Calculated properties

Crystal, Symmetry, System, Theory, Remark, Result
Hf₃TeSeS₄, -, atomically thin sheet, PBEsol, -, valence band maximum below the vacuum level 5.67 eV
TcCs₂FCl₅, "I4mm, #107", -, r²SCAN, -, density of electronic states g(E) within roughly 0.2 eV on either side of the Fermi level 1.611 states/eV per atom
SnNi₇, "P6̄m2, #187", -, HSE06, "doubtful: the cells may be in different spin or electronic states, so their differences needn't come from the stated change", volume per atom 12.4 A^3/atom
Sc₂LuYO₆, "P3̄m1, #164", -, r²SCAN, -, volume per atom 13.4 A^3/atom
TiZr3S4Se4, P3m1, -0.5% uniaxial strain along [1-100], r²SCAN+D3(BJ), -, volume per atom 23.1 A^3/atom
W3S2, I4/mmm, -, r²SCAN+rVV10, -, volume per atom 16.6 A^3/atom
Hf4ZrFe5, P4/mmm, -, PBEsol, -, density of electronic states g(E) within roughly 0.2 eV on either side of the Fermi level 0.500 states/eV per atom; Hill shear modulus 82.51 GPa; Young's modulus E in the Hill approximation 215.5 GPa; second-order elastic constant C11 347.4 GPa; second-order elastic constant C12 103.3 GPa; second-order elastic constant C13 105.1 GPa
Ti₂Si₅C₇, "R3m, #160", -0.75% (0001) biaxial strain, r²SCAN, -, unit cell dimension a 3.118 angstrom; length of lattice vector c 54.77 angstrom; mass density 3.459 g cm⁻³; mean nearest-neighbor separation 1.902 angstrom; minimum first-shell coordination distance d_min of Ti 1.967 angstrom; maximum first-shell Ti–neighbour separation r_max 2.083 angstrom
AlLaF₆, "Fm3̄m, #225", "+2% [110] uniaxial strain, lateral dimensions fixed", HSE06, -, mean nearest-neighbor separation 1.882 angstrom; minimum first-shell coordination distance d_min of F 1.810 angstrom; maximum first-shell F–neighbour separation r_max 1.825 angstrom
InScLu₂N, "P4/mmm, #123", -, PET-OMat-S (machine-learned potential), -, Hill shear modulus 74.45 GPa; Young's modulus E in the Hill approximation 177.7 GPa; second-order elastic constant C11 195.0 GPa; second-order elastic constant C12 42.80 GPa; second-order elastic constant C13 52.23 GPa; second-order elastic constant C33 186.1 GPa
PbHgAg₂Se₄, "Pmn2₁, #31", -, SevenNet-0 (machine-learned potential), without LO-TO splitting, highest-frequency Γ mode without LO–TO splitting 160 cm⁻¹
Y₂SrCl₈, "P4/mmm, #123", -, HSE06, -, average electron effective mass 0.93 mₑ
ReVTi₂S₈, "Imm2, #44", -, HSE06+D3(BJ), -, volume per atom 16.9 A^3/atom
RhTi₂, "I4/mmm, #139", at p = 5 GPa, vdW-DF3-opt2, -, density of electronic states g(E) within roughly 0.2 eV on either side of the Fermi level 0.459 states/eV per atom; average electron speed at the Fermi level 4.252 10⁵ m/s
AlCuAg₂, "P4/mmm, #123", lattice fixed to that of Ni₂CuAl, PBEsol, -, second-order elastic constant C13 438.6 GPa; second-order elastic constant C33 465.8 GPa; second-order elastic constant C44 211.3 GPa; ν_H 0.396; polycrystalline P-wave velocity 7.186 km/s; transverse wave speed c_T in a polycrystalline solid 2.985 km/s
In₃Ir₂Co, "P3̄m1, #164", lattice fixed to that of CoNi₂In₃, HSEsol, -, net magnetic moment μ 0.26 μ_B/atom
Pd₃Si₄, "C2/m, #12", +1% (100) biaxial strain, PBEsol, -, density of electronic states g(E) within roughly 0.2 eV on either side of the Fermi level 0.327 states/eV per atom; ΔE vs. the undeformed cell 2.198 meV/atom; average in-plane stress (tensile positive) 2.261 GPa
AgYSrSe₃, "Cmcm, #63", -, r²SCAN, -, unit cell dimension a 4.183 angstrom; unit-cell edge length b 13.82 angstrom; length of lattice vector c 10.71 angstrom; mass density 5.594 g cm⁻³; mean nearest-neighbor separation 2.743 angstrom
ZnCa₂NSb, "P2₁/m, #11", -, HSE06, -, unit cell dimension a 6.953 angstrom; unit-cell edge length b 4.025 angstrom; length of lattice vector c 8.289 angstrom; mass density 4.233 g cm⁻³; mean nearest-neighbor separation 2.250 angstrom; lattice parameter β (conventional cell) 108.0 degrees
Cu₂Ni₃Ir, "P3̄m1, #164", -, PBEsol, -, enthalpy of formation 0.05 eV per atom
AuS₂Br, "C222₁, #20", -, rev-vdW-DF2, -, volume per atom 26.2 A^3/atom
CrSc₃N₄, "P2/c, #13", -, PBEsol, not the ground state, enthalpy of formation -1.70 eV per atom
ordered Nb₂WSi₁.₅Ge₀.₅, "Imma, #74", -, r²SCAN, -, volume per atom 15.5 A^3/atom
ZnSrO₂, "P4/mmm, #123", -, PBEsol, -, min. optical phonon freq. at Γ (imag. as negative) -242.9 cm⁻¹
CuPdLa₂O₆, "R3̄, #148", +1% (0001) biaxial strain, PBEsol, -, calculated band gap 0.00 eV
Bi₂Ba₂O₅, "Ima2, #46", -1.5% (001) biaxial strain, r²SCAN, -, calculated smallest valence-to-conduction band gap at the same k-point 1.765 eV
NbCuS₃, "P2₁/m, #11", -, rev-vdW-DF2, -, reflectance (589 nm) 45.57 %; refractive index n (λ = 589 nm) 4.277; extinction coefficient κ (λ = 589 nm) 1.894; refractive index n (λ = 193 nm) 1.691; extinction coefficient κ (λ = 193 nm) 2.093
Mo4IrRhCu2, P4/mmm, -, PET-OMat-S (machine-learned potential), -, second-order elastic constant C44 125.2 GPa; ν_H 0.336
Pb₂SiO₄, "Pnma, #62", at p = 5 GPa, DD-RSH-CAM, -, calculated smallest valence-to-conduction band gap at the same k-point 4.937 eV
Au₅Cr₃, "Cmmm, #65", "biaxially strained by +3% in the (001) plane, cell otherwise fixed", PBEsol, not the ground state, mean nearest-neighbor separation 2.794 angstrom; minimum first-shell coordination distance d_min of Cr 2.710 angstrom; maximum first-shell Cr–neighbour separation r_max 3.170 angstrom
Ga₄PBi₃, "R3m, #160", -, r²SCAN, -, enthalpy of formation -0.05 eV per atom
Al₉PdAg₅, "R3, #146", +2.4% (101̄0) biaxial strain, r²SCAN, -, volume per atom 17.7 A^3/atom